Relaxed structures from a DFT study of an O dangling bond (backed by one Si) near the interface of SiO2 on 3C-SiC(001)

They can include metastable forms and reference structures, such as a clean host or a free molecule. Learned potentials proposed many of the starting structures, and made any amorphous part.

A periodic cell (C156H7O146Si230, net moment 1 μB), relaxed in HSE06:
539
Lattice="11.1075 11.1075 0 -11.1075 11.1075 0 -0.1106 0.0159 25.7535" pbc="T T T"
O -0.939 1.253 0.015
O -1.64 7.992 0.038
O -6.166 9.192 0.045
O 4.942 9.193 0.046
O 0.635 10.058 0.025
O -7.664 11.37 0.024
O 3.443 11.37 0.025
O -0.939 12.361 0.014
O -1.641 19.099 0.041
O 0.635 21.165 0.026
Si 0.574 4.377 0.511
Si 3.507 5.71 0.51
Si 0.575 15.484 0.511
Si 3.508 16.818 0.51
Si -3.214 4.884 0.572
Si -5.333 7.924 0.62
Si 5.775 7.925 0.622
Si -2.501 9.246 0.617
Si 8.611 9.247 0.624
Si -3.213 15.992 0.573
Si -8.393 12.662 0.689
Si 2.714 12.661 0.689
Si -1.722 2.438 0.842
Si 1.481 8.865 0.779
Si -0.12 11.214 0.844
Si 10.988 11.214 0.846
Si -4.439 12.108 0.779
Si 6.666 12.108 0.779
Si -1.722 13.546 0.841
Si -5.949 14.463 0.849
Si 5.157 14.463 0.85
Si 1.481 19.972 0.779
Si -0.876 6.85 0.855
Si -6.914 10.288 0.924
Si 4.193 10.288 0.925
Si -0.875 17.957 0.856
C 2.07 5.062 1.577
C -6.498 6.836 1.627
C 4.609 6.836 1.627
C 2.071 16.17 1.577
C -3.908 8.563 1.688
C 7.201 8.564 1.689
C -4.633 15.404 1.75
C -0.46 3.426 1.783
C -2.188 5.933 1.781
C 0.4 7.757 1.831
C -1.403 10.26 1.797
C 9.707 10.26 1.801
C -9.838 12.045 1.784
C 1.268 12.044 1.784
C -7.285 13.629 1.841
C 3.822 13.629 1.841
C -0.459 14.534 1.783
C 6.474 15.403 1.75
C -2.188 17.04 1.782
C 0.401 18.864 1.832
C -8.238 9.441 1.884
C 2.869 9.441 1.884
C -5.603 11.151 1.898
C 5.504 11.151 1.9
C -3.064 12.79 1.869
C 8.043 12.788 1.869
Si 2.919 3.838 2.81
Si -5.577 5.583 2.779
Si 5.531 5.583 2.779
Si 1.27 6.399 2.792
Si -3.075 7.248 2.813
Si -7.351 8.09 2.829
Si 3.756 8.091 2.83
Si 2.919 14.945 2.81
Si 1.27 17.506 2.792
Si -3.074 18.355 2.814
Si 0.417 2.191 2.878
Si -1.32 4.69 2.887
Si -0.511 8.997 2.906
Si -4.728 9.832 2.873
Si 6.38 9.832 2.875
Si -9.04 10.74 2.937
Si 2.067 10.74 2.936
Si -2.229 11.513 2.918
Si 8.879 11.513 2.919
Si 0.416 13.298 2.878
Si -3.857 14.122 2.912
Si 7.25 14.121 2.912
Si -1.319 15.798 2.887
Si -0.509 20.104 2.908
Si -6.451 12.404 2.969
Si 4.655 12.404 2.97
C -0.894 1.297 3.945
C 4.226 4.719 3.881
C -0.023 5.565 3.922
C -4.341 6.428 3.923
C 2.516 7.234 3.929
C -1.793 8.107 3.937
C -6.041 8.956 3.919
C 5.066 8.956 3.92
C -0.895 12.404 3.945
C 4.226 15.827 3.881
C -0.022 16.673 3.922
C -4.341 17.536 3.924
C 2.517 18.341 3.929
C -1.793 19.214 3.938
C 1.673 3.026 3.97
C -2.588 3.858 3.99
C 0.775 9.862 3.978
C -3.48 10.663 4.001
C 7.627 10.663 4.002
C -7.748 11.557 4.017
C 3.358 11.557 4.018
C -5.16 13.279 3.995
C 5.947 13.279 3.996
C 1.673 14.134 3.969
C -2.588 14.965 3.99
C 0.776 20.97 3.979
Si 0.814 4.296 5.042
Si -3.47 5.151 5.03
Si 3.377 5.978 5.014
Si -0.903 6.839 5.014
Si -5.187 7.695 5.026
Si 5.92 7.695 5.027
Si 1.653 8.543 5.017
Si -6.887 10.244 5.041
Si 4.22 10.244 5.042
Si -6.037 14.562 5.03
Si 5.07 14.562 5.03
Si 0.814 15.403 5.042
Si -3.47 16.258 5.031
Si 3.377 17.085 5.014
Si -0.903 17.947 5.015
Si 1.653 19.651 5.017
Si -1.743 2.571 5.053
Si -2.623 9.385 5.056
Si 8.484 9.385 5.057
Si -0.061 11.135 5.058
Si 11.047 11.135 5.058
Si -4.322 11.969 5.063
Si 6.785 11.969 5.063
Si -8.596 12.849 5.069
Si 2.511 12.849 5.069
Si -1.743 13.678 5.053
C -0.465 3.436 6.136
C 2.095 5.142 6.121
C -2.183 5.996 6.119
C -6.466 6.844 6.112
C 4.641 6.844 6.113
C 0.372 7.698 6.104
C -3.906 8.539 6.134
C 7.201 8.539 6.135
C -8.177 9.399 6.117
C 2.93 9.399 6.117
C -1.336 10.256 6.124
C 9.772 10.256 6.125
C -5.61 11.108 6.134
C 5.498 11.108 6.134
C -9.882 11.987 6.142
C 1.225 11.987 6.142
C -3.03 12.821 6.128
C 8.078 12.822 6.129
C -7.309 13.7 6.135
C 3.798 13.7 6.135
C -0.466 14.543 6.136
C -4.753 15.408 6.114
C 6.354 15.408 6.114
C 2.095 16.25 6.121
C -2.183 17.103 6.12
C 0.373 18.805 6.104
Si 0.378 2.154 7.232
Si 2.939 3.865 7.217
Si -1.331 4.716 7.215
Si 5.496 5.572 7.201
Si 1.23 6.424 7.199
Si -3.036 7.271 7.219
Si -7.325 8.123 7.204
Si 3.782 8.123 7.204
Si -0.472 8.98 7.202
Si -4.749 9.828 7.219
Si 6.358 9.828 7.22
Si -9.031 10.692 7.212
Si 2.076 10.692 7.213
Si -2.181 11.536 7.208
Si 8.926 11.536 7.209
Si -6.46 12.401 7.213
Si 4.647 12.401 7.214
Si 0.377 13.261 7.232
Si -3.892 14.114 7.192
Si 7.215 14.114 7.193
Si 2.938 14.973 7.217
Si -1.331 15.823 7.215
Si 5.496 16.68 7.201
Si 1.23 17.531 7.199
Si -3.036 18.378 7.22
Si -0.472 20.088 7.202
C -0.908 1.278 8.299
C 1.659 3.016 8.315
C -2.615 3.847 8.29
C 4.217 4.724 8.289
C -0.044 5.577 8.301
C -4.331 6.41 8.29
C 2.492 7.288 8.29
C -1.738 8.132 8.299
C -6.045 8.979 8.296
C 5.062 8.979 8.296
C 0.793 9.837 8.299
C -3.449 10.68 8.293
C 7.659 10.68 8.293
C -7.754 11.552 8.305
C 3.353 11.552 8.305
C -0.908 12.385 8.299
C -5.163 13.257 8.278
C 5.944 13.257 8.279
C 1.659 14.123 8.315
C -2.616 14.954 8.29
C 4.217 15.831 8.289
C -0.044 16.684 8.301
C -4.331 17.517 8.29
C 2.492 18.395 8.289
C -1.738 19.24 8.299
C 0.794 20.945 8.299
Si -1.762 2.555 9.377
Si 0.801 4.298 9.399
Si -3.479 5.125 9.369
Si 3.342 6.006 9.363
Si -0.885 6.861 9.398
Si -5.184 7.693 9.369
Si 5.923 7.693 9.369
Si 1.637 8.563 9.395
Si -2.579 9.412 9.392
Si 8.528 9.413 9.393
Si -6.902 10.263 9.381
Si 4.205 10.263 9.381
Si -0.065 11.107 9.401
Si 11.043 11.107 9.401
Si -4.294 11.973 9.357
Si 6.813 11.973 9.357
Si -8.602 12.841 9.401
Si 2.505 12.842 9.401
Si -1.762 13.662 9.377
Si -6.023 14.544 9.355
Si 5.085 14.544 9.355
Si 0.801 15.406 9.398
Si -3.479 16.232 9.369
Si 3.342 17.113 9.362
Si -0.885 17.969 9.398
Si 1.637 19.67 9.394
C -2.185 5.981 10.421
C -6.497 6.847 10.44
C 4.611 6.847 10.44
C -3.865 8.534 10.422
C 7.242 8.533 10.422
C -5.583 11.13 10.405
C 5.524 11.13 10.405
C -2.185 17.089 10.421
C -0.489 3.409 10.456
C 2.071 5.191 10.48
C 0.383 7.737 10.532
C -8.207 9.413 10.485
C 2.9 9.413 10.485
C -1.314 10.258 10.544
C 9.794 10.258 10.543
C -9.913 11.978 10.477
C 1.194 11.977 10.476
C -3.015 12.794 10.48
C 8.093 12.795 10.48
C -7.29 13.721 10.452
C 3.817 13.722 10.452
C -0.49 14.516 10.455
C -4.755 15.364 10.466
C 6.352 15.365 10.465
C 2.071 16.299 10.479
C 0.383 18.845 10.531
Si -4.724 9.83 11.444
Si 6.383 9.83 11.445
Si 2.952 3.921 11.528
Si -1.364 4.69 11.494
Si 5.471 5.568 11.504
Si -3.018 7.245 11.511
Si -7.347 8.115 11.546
Si 3.762 8.116 11.548
Si -6.415 12.415 11.485
Si 4.692 12.415 11.485
Si -3.878 14.059 11.549
Si 7.23 14.06 11.548
Si 2.951 15.028 11.528
Si -1.364 15.798 11.493
Si 5.47 16.676 11.504
Si -3.018 18.353 11.511
Si 0.355 2.151 11.577
Si 1.217 6.455 11.629
Si -9.057 10.723 11.564
Si 2.052 10.723 11.564
Si -2.168 11.541 11.646
Si 8.939 11.541 11.646
Si 0.356 13.258 11.576
Si 1.216 17.562 11.629
Si -0.465 8.992 11.688
Si -0.465 20.099 11.687
C 1.697 3.025 12.546
C -4.343 6.413 12.52
C -6.011 9.001 12.478
C 5.097 9.001 12.481
C -7.711 11.595 12.511
C 3.396 11.594 12.51
C 1.696 14.132 12.546
C -4.343 17.52 12.519
C -2.638 3.846 12.604
C -0.119 5.542 12.574
C -3.486 10.616 12.61
C 7.622 10.616 12.607
C -2.638 14.953 12.602
C -0.119 16.649 12.574
C 4.204 4.766 12.67
C -1.759 8.041 12.719
C -5.13 13.199 12.668
C 5.977 13.202 12.663
C 4.204 15.875 12.671
C -1.757 19.149 12.717
C -0.928 1.336 12.826
C 2.497 7.29 12.814
C 0.8 9.925 12.815
C -0.928 12.443 12.825
C 2.496 18.398 12.814
C 0.801 21.033 12.816
Si -5.126 7.757 13.52
Si 5.983 7.758 13.523
Si -6.865 10.287 13.49
Si 4.246 10.289 13.495
Si 0.781 4.266 13.57
Si -3.624 5.077 13.596
Si -8.438 12.932 13.581
Si 2.67 12.931 13.58
Si -6.024 14.539 13.637
Si 5.083 14.538 13.636
Si 0.78 15.373 13.57
Si -3.624 16.185 13.594
Si -2.75 9.276 13.729
Si 8.358 9.278 13.728
Si -4.481 11.73 13.71
Si 6.627 11.733 13.704
Si -1.682 2.806 13.832
Si -1.156 6.556 13.755
Si -1.681 13.913 13.826
Si -1.157 17.665 13.753
Si 3.613 6.141 13.879
Si 1.861 8.771 13.854
Si 3.612 17.249 13.88
Si 1.86 19.878 13.855
Si 0.199 0.278 13.954
Si 0.2 11.385 13.953
O -0.355 3.516 14.431
O -2.481 5.852 14.436
O -6.235 7.036 14.405
O 4.874 7.032 14.404
O -4.016 8.501 14.441
O 7.101 8.493 14.435
O -7.932 9.543 14.412
O 3.174 9.545 14.411
O -5.782 11.034 14.398
O 5.325 11.048 14.39
O -7.249 13.732 14.408
O 3.858 13.734 14.406
O -0.358 14.623 14.431
O -4.829 15.387 14.407
O 6.277 15.387 14.407
O -2.479 16.957 14.435
H 1.711 4.903 14.461
O -9.554 12.175 14.461
O 1.552 12.176 14.46
H 1.71 16.008 14.463
H -1.898 9.783 14.793
H 9.214 9.788 14.787
O 7.532 11.75 15.033
O -0.254 6.586 15.085
O -3.59 11.735 15.051
O -0.253 17.696 15.083
O -2.54 2.813 15.231
O -2.547 13.909 15.22
O 1.169 8.588 15.299
O 1.172 19.697 15.303
O 3.217 5.71 15.398
O 3.214 16.823 15.399
O -0.435 11.176 15.45
O 10.675 11.176 15.452
Si 0.445 7.491 16.201
Si -3.212 12.792 16.19
Si 7.894 12.794 16.187
Si 0.444 18.598 16.201
Si -0.552 0.761 16.921
O 2.086 4.07 16.942
Si 2.66 5.573 16.895
Si -0.548 11.867 16.92
O 2.086 15.18 16.944
Si 2.662 16.683 16.899
O 0.209 2.181 16.974
H -5.186 9.582 16.952
O -4.527 13.179 17.032
O 6.579 13.182 17.027
O 0.213 13.289 16.969
O 1.46 6.636 17.108
O -0.644 8.164 17.142
O 1.458 17.744 17.111
O -0.648 19.268 17.143
O -2.118 12.171 17.179
O 8.986 12.168 17.178
Si 1.175 3.112 17.853
O -5.151 9.571 17.909
Si 1.176 14.217 17.852
O 5.901 9.547 17.968
O -5.378 15.377 17.996
O 5.727 15.382 17.989
O 3.712 5.856 18.09
O -0.048 10.919 18.124
O 3.714 16.967 18.091
O -0.051 22.026 18.125
O -5.013 6.922 18.193
O 6.093 6.918 18.201
O -2.85 8.329 18.406
Si -5.016 13.861 18.414
Si 6.09 13.868 18.407
O -2.848 19.428 18.423
Si -1.333 7.874 18.568
O -8.943 13.183 18.598
O 2.165 13.18 18.596
Si 5.223 16.762 18.648
Si -1.324 18.977 18.572
Si 5.215 5.644 18.652
Si -4.43 8.35 18.677
Si 6.693 8.311 18.73
O 0.335 4.087 18.835
O 0.331 15.188 18.836
O -1.278 6.284 18.884
O -1.275 17.387 18.89
O -6.31 13.134 19.108
O 4.799 13.137 19.106
O -3.729 13.89 19.391
O 7.375 13.891 19.387
O -0.569 8.833 19.649
Si -0.5 10.466 19.613
Si -0.502 21.574 19.613
Si -0.557 5.098 19.718
Si -7.811 13.284 19.734
Si 3.297 13.284 19.731
Si -0.554 16.199 19.723
O -0.565 19.94 19.65
O -1.998 10.99 19.897
O 9.103 10.98 19.896
O 5.424 16.625 20.248
O 5.425 5.523 20.251
O -4.651 8.578 20.266
O 6.484 8.577 20.311
O 3.154 3.648 20.36
O -1.649 4.142 20.434
O 3.144 14.754 20.359
O -1.649 15.25 20.441
Si -2.934 3.205 20.727
O -10.66 11.173 20.714
O 0.455 11.168 20.712
Si -2.933 14.309 20.734
O 0.368 5.931 20.752
O 0.374 17.034 20.752
O 2.044 8.221 20.891
O -4.437 11.126 20.904
O 6.668 11.125 20.905
O -8.254 12.276 20.923
O 2.86 12.272 20.92
O 2.045 19.327 20.89
O -6.795 9.728 21.134
O 4.319 9.717 21.139
Si -2.853 11.383 21.199
Si 8.256 11.385 21.198
Si -5.192 9.724 21.271
Si 5.917 9.731 21.303
O 2.877 5.896 21.471
Si 1.528 6.775 21.461
O -2.552 12.943 21.516
O 8.556 12.944 21.508
O 2.883 17.003 21.472
Si 1.533 17.881 21.461
O -3.921 4.049 21.659
O -3.924 15.155 21.66
Si -5.191 16.126 21.709
Si 5.916 16.125 21.703
Si 3.202 4.365 21.797
Si -9.519 11.661 21.753
Si 1.593 11.661 21.751
Si 3.204 15.47 21.796
Si -8.095 9.123 21.867
Si 3.011 9.121 21.87
O -2.395 10.397 22.425
O 8.711 10.402 22.427
O -6.418 15.329 22.39
O 4.692 15.319 22.383
O -8.956 10.343 22.478
O 2.159 10.345 22.481
O -4.794 6.257 22.62
O -4.787 17.369 22.618
O 2.133 3.823 22.849
O -4.769 9.461 22.82
O 1.007 1.558 22.91
O 6.337 9.482 22.851
O 1.012 12.666 22.906
O 2.136 14.933 22.851
O 1.125 7.005 23.023
O 1.128 18.111 23.023
O -7.653 8.178 23.102
O 3.455 8.174 23.104
O -2.893 7.801 23.353
Si -3.239 9.389 23.381
Si 7.875 9.399 23.395
O -2.895 18.918 23.356
Si 1.457 2.801 23.874
Si -3.99 6.734 23.912
Si 1.459 13.909 23.873
Si -3.987 17.845 23.915
Si 2.374 7.363 23.992
Si 2.376 18.472 23.991
O 2.979 6.093 24.736
O 2.983 17.203 24.736
O 0.398 3.585 24.823
O -3.4 5.577 24.85
O 0.399 14.693 24.822
O -5.033 7.364 24.947
O 6.074 7.364 24.948
O -3.033 9.87 24.912
O 8.092 9.881 24.921
O -3.396 16.688 24.851
O -8.65 13.48 25.055
O 2.458 13.479 25.054
O 1.962 8.23 25.235
O 1.959 19.337 25.234
H -4.051 11.343 25.439
H 7.046 11.34 25.438
O -2.598 3.559 25.729
O 4.336 4.505 25.745
O -0.226 5.768 25.717
O -5.34 13.326 25.74
O 5.766 13.327 25.741
O -2.598 14.667 25.728
O 4.335 15.611 25.746
O -0.226 16.875 25.718
